Crystal, Symmetry, Case, Method, Remark, Substitution energy [eV]
NbS8Se2Sn4, "P-3m1, trigonal", "bismuth-for-tin substitution (next to 3 S and 3 Se), 1/16 substitution", PET-OMat-S (machine-learned potential), doubtful: it includes the strain energy of another functional's geometry, 1.0
Zr3GeO8, I-42m, "Pd substituting for Zr (4-fold site), 1 in 12", PET-MAD-S 1.6 (machine-learned potential), -, 11.4
NaMnBi, P4/nmm, "As substituting for Bi, 1 in 8", MS-B86bl, doubtful: it includes the strain energy of another functional's geometry, -0.8
Pb7S3Se3Te, "Cm, monoclinic", "tin-for-lead substitution (site 2 of 7), 1/21 substitution", r2SCAN-L, doubtful: it includes the strain energy of another functional's geometry, 0.6
Mo2S7TeW2, "Pm, monoclinic", "bromine-for-tellurium substitution, 1/4 substitution", rVV10, -, 0.2
FeSSe, "P2_1/c, monoclinic", "chlorine-for-sulfur substitution, 1/8 substitution", PBEsol, -, 1.2
Mg2O4Si, "Fd-3m, cubic", "scandium-for-magnesium substitution, 1/8 substitution", PET-OMat-S+D3(BJ) (machine-learned potential), -, -0.2
NbS3SeSn, "P3m1, trigonal", "nitrogen-for-sulfur substitution (site 6 of 6), 1/18 substitution", r2SCAN+D3(BJ), doubtful, 1.1